Zr in P63/mmc, V on Zr's site at the prismatic ⟨a⟩ edge dislocation, Burgers vector 1/3⟨11-20⟩, line along [0001], glide plane (1-100), one defect per 10.2 Å of line; DFT (PBEsol); V nearest-neighbour distance in bulk 3.07 angstrom; Lowdin charge of V, bulk 0.42 e; m_Hirshfeld(V) in the bulk 1.21 Bohr magnetons